## In diffusion along the Σ9 (221)[1-10] symmetric tilt grain boundary in fcc Cu
r2SCAN meta-GGA results
remark: this method missed its lab check; may depend on the cell's width
migration energy of the substitutional indium–copper vacancy complex along [11-4]: 1.29 eV
Em^[11-4] (In interstitial/interstitialcy): 0.76 eV